When Y2Ge2O7 [P43212] is calculated with hybrid DFT (HSE06), the computed band gap is 5.82 eV.
When ordered Sn0.5Ge0.5O2 [Cmmm] is calculated with DFT (r2SCAN), the volume is 10.7 Å³/atom.
We ran r2SCAN+rVV10 on the (013) surface plane of Sc2SbS [Pnma] and found that its work function is 3.87 eV.
When Sc6CP2 [P21/c] is calculated with DFT (r2SCAN), the density is 3.40 g/cm³, the energy above competing phases is -5 meV/atom, the cohesive energy is 5.27 eV/atom and the states at Fermi level is 0.52 per eV per atom.
We ran DFT (r2SCAN) on Sc3Rh2Ga9 [Immm] and found that its computed band gap is 0.00 eV.
We ran DFT (r2SCAN) on CsAlF4 [P-62m] and found that its bulk modulus is 39 GPa.
We ran DFT (r2SCAN) on UHfZr2C4 [R3m] and found that its shear modulus is 144 GPa and its Young's modulus is 352 GPa.
We ran DFT (r2SCAN) on NbVC2 [R-3m] and found that its share of sunlight that a flat surface absorbs is 42 %, its transmittance of daylight through a film 200 nm thick is 0.00 %, its plasmonic quality −ε1/ε2 at 555 nm is 0.00, its reflectance at 555 nm is 47 % and its contrast of the reflectance between polarisations at 555 nm is 6 points.